With SevenNet-l3i5 (machine-learned potential), we obtain for ordered Ta0.25Nb0.75Co [I4mm] (remark: doubtful: it relaxed to a cell whose proportions differ from the given one's by over 8%) a Voigt–Reuss–Hill shear modulus of 49.46 GPa, a Young's modulus (Voigt–Reuss–Hill average) of 139.7 GPa, an elastic stiffness c11 of 355.4 GPa, an elastic stiffness c12 of 159.1 GPa, an elastic stiffness c13 of 244.3 GPa and an elastic stiffness c33 of 479.0 GPa.
Calculations on BiTaTi [P4/nmm] with DFT-PBEsol yield a Voigt–Reuss–Hill shear modulus of 71.63 GPa, a Young's modulus (Voigt–Reuss–Hill average) of 182.3 GPa, an elastic stiffness c11 of 214.5 GPa, an elastic stiffness c12 of 102.7 GPa, an elastic stiffness c13 of 84.02 GPa and an elastic stiffness c33 of 230.6 GPa.
With EAM (force field), we obtain for MoWAl10 [P312] (1 + 1 superlattice) a Voigt–Reuss–Hill shear modulus of 20.61 GPa, a Young's modulus (Voigt–Reuss–Hill average) of 56.24 GPa, a maximum phonon frequency at Γ (simulation cell) of 280.0 cm⁻¹, a ν_H of 0.364, a speed of sound (longitudinal, polycrystalline) of 4.643 km s⁻¹ and a polycrystalline transverse sound velocity of 2.145 km s⁻¹.
Calculations on CoRuNb [P63/mmc] with MACE-MPA-0 (machine-learned potential) yield a Voigt–Reuss–Hill shear modulus of 113.0 GPa, a Young's modulus (Voigt–Reuss–Hill average) of 296.7 GPa, an elastic stiffness c11 of 463.3 GPa, an elastic stiffness c12 of 222.6 GPa, an elastic stiffness c13 of 157.4 GPa and an elastic stiffness c33 of 393.5 GPa.
With SevenNet-l3i5 (machine-learned potential), we obtain for NdYGa4Sb2 [P4/mmm] (1 + 1 superlattice) a Voigt–Reuss–Hill shear modulus of 14.32 GPa, a Young's modulus (Voigt–Reuss–Hill average) of 39.56 GPa, an elastic stiffness c11 of 73.15 GPa, an elastic stiffness c12 of 52.71 GPa, an elastic stiffness c13 of 46.21 GPa and an elastic stiffness c33 of 64.75 GPa.
Calculations on W2TiTa [P4/mmm] (1:1 superlattice) with PET-MAD-S 1.6 (machine-learned potential) yield a Voigt–Reuss–Hill shear modulus of 48.11 GPa, a Young's modulus (Voigt–Reuss–Hill average) of 133.6 GPa, a ν_H of 0.388, a speed of sound (longitudinal, polycrystalline) of 4.188 km s⁻¹, a polycrystalline transverse sound velocity of 1.790 km s⁻¹ and an elastic-constant Debye temperature T_D of 236.6 K.
With rigid-ion Morse (force field), we obtain for MgO (magnesium oxide) a Voigt–Reuss–Hill shear modulus of 101.0 GPa, a Young's modulus (Voigt–Reuss–Hill average) of 252.5 GPa, an elastic stiffness c11 of 295.4 GPa, an elastic stiffness c12 of 105.1 GPa, an elastic stiffness c44 of 105.1 GPa and a ν_H of 0.250. In the lab, it shows a shear modulus of 128 GPa (cubic, polycrystal, 293 K), a Young's modulus of 294.7 GPa (ceramic, 298 K, density 3.506 g/cm3), a C11 of 294 GPa (cubic), a C12 of 95.1 GPa (periclase, single crystal, 298 K), a C44 of 156.2 GPa (single crystal, ultrasonic) and a Poisson's ratio of 0.173 (isotropic-solid value).
With SevenNet-l3i5 (machine-learned potential), we obtain for LuScNi2Al4 [Amm2] (1 + 1 superlattice) a Voigt–Reuss–Hill shear modulus of 37.36 GPa, a Young's modulus (Voigt–Reuss–Hill average) of 99.49 GPa, a maximum phonon frequency at Γ (simulation cell) of 357.7 cm⁻¹, a ν_H of 0.332, a speed of sound (longitudinal, polycrystalline) of 5.143 km s⁻¹ and a polycrystalline transverse sound velocity of 2.582 km s⁻¹.
With SevenNet-0 (machine-learned potential), we obtain for SnNi2La2SiN2 [P21/m] (2:2 superlattice) a Voigt–Reuss–Hill shear modulus of 33.91 GPa, a Young's modulus (Voigt–Reuss–Hill average) of 91.85 GPa, a ν_H of 0.354, a speed of sound (longitudinal, polycrystalline) of 4.643 km s⁻¹, a polycrystalline transverse sound velocity of 2.206 km s⁻¹ and an elastic-constant Debye temperature T_D of 287.5 K.
Calculations on VCoSiGe [Pmm2] (1 + 1 superlattice) with PET-OMat-S (machine-learned potential) yield a Voigt–Reuss–Hill shear modulus of 93.30 GPa, a Young's modulus (Voigt–Reuss–Hill average) of 232.2 GPa, a maximum phonon frequency at Γ (simulation cell) of 399.1 cm⁻¹, a ν_H of 0.244, a speed of sound (longitudinal, polycrystalline) of 6.420 km s⁻¹ and a polycrystalline transverse sound velocity of 3.735 km s⁻¹.
Calculations on Au2W3Ta3 [R32] (1:1 superlattice) with EAM (force field) yield a Voigt–Reuss–Hill shear modulus of 84.37 GPa, a Young's modulus (Voigt–Reuss–Hill average) of 227.3 GPa, a maximum phonon frequency at Γ (simulation cell) of 233.4 cm⁻¹, a ν_H of 0.347, a speed of sound (longitudinal, polycrystalline) of 4.557 km s⁻¹ and a polycrystalline transverse sound velocity of 2.206 km s⁻¹.
With MACE-MPA-0 (machine-learned potential), we obtain for HgAg3Mg2 [P-3m1] a Voigt–Reuss–Hill shear modulus of 12.39 GPa, a Young's modulus (Voigt–Reuss–Hill average) of 34.89 GPa, an elastic stiffness c11 of 104.0 GPa, an elastic stiffness c12 of 50.05 GPa, an elastic stiffness c13 of 36.81 GPa and an elastic stiffness c33 of 114.6 GPa.
With SevenNet-l3i5 (machine-learned potential), we obtain for Ni6MoNb [P-3m1] (2:2 superlattice) a Voigt–Reuss–Hill shear modulus of 45.32 GPa, a Young's modulus (Voigt–Reuss–Hill average) of 126.8 GPa, a ν_H of 0.399, a speed of sound (longitudinal, polycrystalline) of 5.398 km s⁻¹, a polycrystalline transverse sound velocity of 2.210 km s⁻¹ and an elastic-constant Debye temperature T_D of 324.4 K.
With MACE-MPA-0 (machine-learned potential), we obtain for NiCuO2 [Pmmm] (3:3 superlattice) a Voigt–Reuss–Hill shear modulus of 31.84 GPa, a Young's modulus (Voigt–Reuss–Hill average) of 87.03 GPa, a ν_H of 0.367, a speed of sound (longitudinal, polycrystalline) of 5.112 km s⁻¹, a polycrystalline transverse sound velocity of 2.346 km s⁻¹ and an elastic-constant Debye temperature T_D of 353.2 K.
Calculations on Zn2C [Fm-3m] with DFT (LDA) yield a Voigt–Reuss–Hill shear modulus of 92.89 GPa, a Young's modulus (Voigt–Reuss–Hill average) of 235.0 GPa, an elastic stiffness c11 of 339.8 GPa, an elastic stiffness c12 of 79.87 GPa, an elastic stiffness c44 of 74.00 GPa and a ν_H of 0.265.
Calculations on CaIrPtSiGe [Pmm2] (1 + 1 superlattice) with SevenNet-0 (machine-learned potential) yield a Voigt–Reuss–Hill shear modulus of 22.26 GPa, a Young's modulus (Voigt–Reuss–Hill average) of 63.10 GPa, a maximum phonon frequency at Γ (simulation cell) of 355.8 cm⁻¹, a ν_H of 0.417, a speed of sound (longitudinal, polycrystalline) of 4.015 km s⁻¹ and a polycrystalline transverse sound velocity of 1.515 km s⁻¹.
Calculations on AlLaTeSe [Pm] (3:3 superlattice) with PET-OMAD-S (machine-learned potential) yield a Voigt–Reuss–Hill shear modulus of 27.68 GPa, a Young's modulus (Voigt–Reuss–Hill average) of 70.47 GPa, a ν_H of 0.273, a speed of sound (longitudinal, polycrystalline) of 3.894 km s⁻¹, a polycrystalline transverse sound velocity of 2.177 km s⁻¹ and an elastic-constant Debye temperature T_D of 242.1 K.
With PET-MAD-S 1.6 (machine-learned potential), we obtain for BiTaZr2 [P4/mmm] a Voigt–Reuss–Hill shear modulus of 46.76 GPa, a Young's modulus (Voigt–Reuss–Hill average) of 122.0 GPa, an elastic stiffness c11 of 172.2 GPa, an elastic stiffness c12 of 83.78 GPa, an elastic stiffness c13 of 73.67 GPa and an elastic stiffness c33 of 140.2 GPa.
With MACE-MPA-0 (machine-learned potential), we obtain for HfZrNi2Ge4 [P4mm] a Voigt–Reuss–Hill shear modulus of 70.93 GPa, a Young's modulus (Voigt–Reuss–Hill average) of 177.8 GPa, an elastic stiffness c11 of 210.7 GPa, an elastic stiffness c12 of 83.95 GPa, an elastic stiffness c13 of 93.35 GPa and an elastic stiffness c33 of 139.3 GPa.
Calculations on ZrSnS2TeSe [Pc] (2 + 2 superlattice) with SevenNet-l3i5 (machine-learned potential) yield a Voigt–Reuss–Hill shear modulus of 12.08 GPa, a Young's modulus (Voigt–Reuss–Hill average) of 31.70 GPa, a ν_H of 0.312, a speed of sound (longitudinal, polycrystalline) of 3.037 km s⁻¹, a polycrystalline transverse sound velocity of 1.586 km s⁻¹ and an elastic-constant Debye temperature T_D of 174.6 K.
With MACE-MPA-0 (machine-learned potential), we obtain for PtNiFe2V [P2/m] (1:1 superlattice) a Voigt–Reuss–Hill shear modulus of 77.04 GPa, a Young's modulus (Voigt–Reuss–Hill average) of 202.0 GPa, a ν_H of 0.311, a speed of sound (longitudinal, polycrystalline) of 5.070 km s⁻¹, a polycrystalline transverse sound velocity of 2.655 km s⁻¹ and an elastic-constant Debye temperature T_D of 379.4 K.
With PET-OMat-S (machine-learned potential), we obtain for W8CoNi [P4/m] (1 + 1 superlattice) a Voigt–Reuss–Hill shear modulus of 80.97 GPa, a Young's modulus (Voigt–Reuss–Hill average) of 219.8 GPa, a ν_H of 0.357, a speed of sound (longitudinal, polycrystalline) of 4.594 km s⁻¹, a polycrystalline transverse sound velocity of 2.165 km s⁻¹ and an elastic-constant Debye temperature T_D of 292.4 K.
With PET-MAD-S 1.6 (machine-learned potential), we obtain for Mo2BC2 [Imm2] a Voigt–Reuss–Hill shear modulus of 128.1 GPa, a Young's modulus (Voigt–Reuss–Hill average) of 336.1 GPa, a maximum phonon frequency at Γ (simulation cell) of 796.3 cm⁻¹, a ν_H of 0.312, a speed of sound (longitudinal, polycrystalline) of 7.569 km s⁻¹ and a polycrystalline transverse sound velocity of 3.957 km s⁻¹.
With MACE-MPA-0 (machine-learned potential), we obtain for HfFeIr2Co2AlGa [P-4m2] (1 + 1 superlattice) a Voigt–Reuss–Hill shear modulus of 69.42 GPa, a Young's modulus (Voigt–Reuss–Hill average) of 187.7 GPa, an elastic stiffness c11 of 328.3 GPa, an elastic stiffness c12 of 108.0 GPa, an elastic stiffness c13 of 192.7 GPa and an elastic stiffness c33 of 251.9 GPa.